DFT results

We ran PET-OMAD-S (machine-learned potential) on Pb3LiCs2I9 in #164 and found that its lowest zone-centre optic mode frequency (negative when imaginary) is -160.7 cm⁻¹.
When Cd5ZnO6 in P-3m1 (+4.5% biaxial strain in the (0001) plane) is calculated with DFT-PBEsol, the cell volume per atom is 12.9 Å^3/atom.